DFT results

| Crystal | Symmetry | Case | Functional | Remark | ΔEf relative to the most stable Ga site (Co-rich limit set by E_f = 0 for a native defect) [eV] | ΔEf relative to the most stable Ga site (Si-rich limit set by E_f = 0 for a native defect) [eV] | ΔEf relative to the most stable Ga site (midpoint chemical potentials) [eV] |
|---|---|---|---|---|---|---|---|
| CoSi2 | Fm-3m | added Ga atom, having taken the site of one Co, which it pushed off | r2SCAN | not checked against measurements; probably only metastable against splitting into two defects | 1.24 | 1.15 | 1.01 |